With r2SCAN+rVV10, we obtain for the (10-10) surface of BaPb3O4 (P-62c) (against: GaAs) (remark: the crystal distorts in a learned potential) a semilocal ionization energy of 4.64 eV and an electron affinity (semilocal DFT) of 2.25 eV.

Calculations on ZnGe2I6 (Fdd2) with r2SCAN+rVV10 yield a volume of 36.3 Å3/atom.

With DFT (r2SCAN), we obtain for Pt5AlSi (P4/mmm) a B_0 of 237 GPa.

With DFT (r2SCAN), we obtain for SrCa4Ni18 (R3m) (remark: the magnetic order is undecided) a magnetic moment of 0.36 μB/atom.

With r2SCAN+rVV10, we obtain for the (010) surface plane of ordered RhIn0.8Al0.2 (C2/m) a surface formation energy of 1.67 J/m^2.

With hybrid DFT (HSE06), we obtain for Mg3PN (Pnma) (carriers: holes) a hole mass m_h along the lowest-mass direction with the HSE06 hybrid functional of 0.34 m0, a largest eigenvalue of the HSE06 hole effective mass tensor of 0.95 m0, an assured hole DOS mass m_dh calculated with the HSE06 hybrid functional of 0.57 m0, a HSE06 hole complexity factor of 1.0, an assured p-type complexity factor at the HSE06 level of 1.0 and a minimum vertical separation between the two highest valence bands near the VBM (HSE06) of 0.04 eV.

Calculations on Cd4Ni3O10 (P2_1/c) with DFT (r2SCAN) yield a formation enthalpy of -0.99 eV/atom.

With DFT (r2SCAN), we obtain for Co12Al11P (C2/m) a shear elastic modulus of 124 GPa and an elastic modulus (E) of 305 GPa.

Calculations on B4AsP3 (I-42m) with DFT (r2SCAN) yield a volume of 12.1 Å3/atom.

Calculations on NaCaPt6Au2B2 (P6/mmm) with DFT (r2SCAN) yield a magnetic moment of 0.00 μB/atom.

Calculations on Zn3Ga4Ge3N10 (P2_1) with hybrid DFT (HSE06) yield a computed minimum direct energy gap of 3.19 eV, a computed E_gap with SO coupling of 3.19 eV, a calculated density of 6.09 g/cm^3 and a formation energy with respect to competing phases of 2 meV/atom.

With the study of a defect (r2SCAN, against HSE06's band edges), we obtain for a nitrogen dopant on an oxygen site in β-K2SO4-type Ba2SiO4 an E_f(defect) at E_F = (E_V + E_C)/2 for the most favorable chemical potentials of 1.28 eV.

Calculations on ordered In0.25Ga0.75As (I-42m) with r2SCAN+rVV10 yield an ionisation energy of a hydrogen-like donor of 3.0 meV, a hydrogenic donor radius of 170.1 Å and an ε_static (point-charge screening) of 14.1.

With hybrid DFT (HSE06), we obtain for Y2NH3 (I-42d) a computed minimum direct energy gap of 2.91 eV and a computed E_gap with SO coupling of 2.79 eV.

Calculations on Ti2BeN (Cmcm) with DFT (PBEsol) yield a volume of 11.3 Å3/atom.

Calculations on a hydrogen interstitial defect in BaTi2Al20 (Fd-3m) with DFT (r2SCAN) yield a binding energy E_b of one inserted H atom of -0.21 eV, a V(host + one H atom) − V(host) of 3.6 Å³ and a change in total magnetization of the cell upon insertion of one H atom of 0.00 μB.